First-principles data

[r2SCAN meta-GGA] Hf4Ni3Ir [Pmm2]: unscreened plasma energy of free electrons = 3.46 eV, least unscreened plasma energy over polarisations = 3.28 eV, lowest plasmon = 16.67 eV, plasmonic quality −ε1/ε2 at 633 nm = 0.14, sunlight absorbed by an opaque piece = 41 %, daylight through a 10 nm film = 25 %
[r2SCAN meta-GGA] La3Ge2Cl [Immm]: quadrupole coupling size (Cl) = 1.47 MHz, highest NQR line (Cl) = 0.750 MHz
[r2SCAN+rVV10 shifted to the HSE06 gap] Ba3AlBi3 [Cmce]: calculated onset above band gap = 0.28 eV, onset of direct absorption at 10 per μm = 1.54 eV, direct absorption at 589 nm = 26 per μm, efficiency of an ideal solar cell 0.5 μm thick by direct absorption = 20.6 %
[r2SCAN meta-GGA] BaSr2Ag2Sn2 [R-3m]: states at the Fermi level per eV per atom of its element (Ba 5d) = 0.12, states at the Fermi level per eV per atom of its element (Sr 4d) = 0.17, states at the Fermi level per eV per atom of its element (Ag 4d) = 0.012, states at the Fermi level per eV per atom of its element (Sn 5s) = 0.004, states at the Fermi level per eV per atom of its element (Sn 5p) = 0.091
[r2SCAN meta-GGA] NdFe2Ge2 [I4/mmm] (remark: 4f moments left out): log moment slope with log volume = 0.61, hydrostatic bulk modulus = 107 GPa
[r2SCAN meta-GGA] SrAu12Al6 [R-3m]: electrons per atom (filled shells, Au 5d) = 9.7, band centre from the Fermi level (filled shells, Au 5d) = -5.14 eV, electrons per atom (filled shells, Al 3p) = 2.5, band centre from the Fermi level (filled shells, Al 3p) = -4.20 eV
[r2SCAN+U] CrTiO4 [P2/c]: mean Bader charge (Cr) = 2.11 e, mean Bader charge (Ti) = 2.40 e, mean Bader charge (O) = -1.13 e
[r2SCAN+rVV10] LaPuNIBr2 [C2/m]: energy above hull = 11 meV/atom, cohesive energy = 4.79 eV/atom, density = 6.53 g/cm³, formation energy with spin-orbit coupling = -1.921 eV/atom
[r2SCAN+rVV10] YTaS4 [C2/c]: elastic constant (C46) = 1.1 GPa
[r2SCAN meta-GGA] HfZr2Ni [Cmcm]: electrons per atom (filled shells, Hf 5d) = 3.0, band centre from the Fermi level (filled shells, Hf 5d) = -1.71 eV, electrons per atom (filled shells, Zr 4d) = 3.2, band centre from the Fermi level (filled shells, Zr 4d) = -1.63 eV, electrons per atom (filled shells, Ni 3d) = 8.8, band centre from the Fermi level (filled shells, Ni 3d) = -2.57 eV
[r2SCAN+U+rVV10] CuNiI4 [C2]: electrons per atom (filled shells, Cu 3d) = 9.8, band centre from the Fermi level (filled shells, Cu 3d) = -2.60 eV, electrons per atom (filled shells, Ni 3d) = 8.4, band centre from the Fermi level (filled shells, Ni 3d) = -4.10 eV, electrons per atom (filled shells, I 5p) = 5.3, band centre from the Fermi level (filled shells, I 5p) = -2.04 eV
[r2SCAN+U] TiNbO4 [Cmmm]: absorption of a small sphere in water (400 to 700 nm) = 3.9 μm²/μm³, absorption of a small sphere in water (700 to 1350 nm) = 14 μm²/μm³